Simulation summary

compound & case & theory & remark & +1/0 trap level above the SnO valence band edge [eV] & +1/-1 trap level above the SnO valence band edge [eV] & 0/-1 trap level above the SnO valence band edge [eV] \\
\hline
interstitial H near the interface of amorphous Al2O3 on SnO(001) & 0.2 Å into the SnO from interface 1, bonded to 1 O at charge +1, bonded to 1 Sn at charge -1 & HISS & one site in one model; one charge is only metastable; the same calculation in HSE06 missed its lab check & 1.93 & 0.70 & -0.52 \\